Calculated properties

| Formula | Space group | Method | Calculated Eg [eV] |
|---|---|---|---|
| InGaAlSb3 | #156 | r2SCAN meta-GGA | 0.21 |
| MoIrPt8 | P4/m | MS-B86bl | 0.00 |